Simulation summary

compound; symmetry; theory; remark; result; measured
RhPO4; Imma, #74; GW (G0W0@r2SCAN); -; "computed direct gap E_g^dir 3.18 eV; QP weight at the VBM 0.72; QP weight at the CBM 0.73; computed electronic band gap E_g with SOC included 3.14 eV; computed minimum direct band gap with spin-orbit coupling 3.18 eV"; -
wurtzite InSb; -; GW (G0W0@HSE06); -; "computed direct gap E_g^dir 0.39 eV; QP weight at the VBM 0.75; QP weight at the CBM 0.76"; InSb (sphalerite, F-43m): band gap = 0.18 eV (at Γ)
Sb2TeSe2; R3m; HSE06; -; "computed direct gap E_g^dir 0.64 eV; computed electronic band gap E_g with SOC included 0.33 eV; computed minimum direct band gap with spin-orbit coupling 0.33 eV"; -
RuBaK2O4; I-4m2, #119; r²SCAN; -; computed direct gap E_g^dir 0.26 eV; -
C8H18N3S3V; P2_1, #4; HSE06; -; "computed direct gap E_g^dir 3.18 eV; computed electronic band gap E_g with SOC included 3.17 eV"; -
K2FeCr2O8·2H2O; P-1, #2; HSE06; -; computed direct gap E_g^dir 1.87 eV; -
ErPrCs2Se4; P2/m, #10; HSE06; 4f levels left out; computed direct gap E_g^dir 2.53 eV; -
InAu2FeO6; C2/c, #15; HSE06; -; "computed direct gap E_g^dir 2.31 eV; computed electronic band gap E_g with SOC included 2.28 eV"; -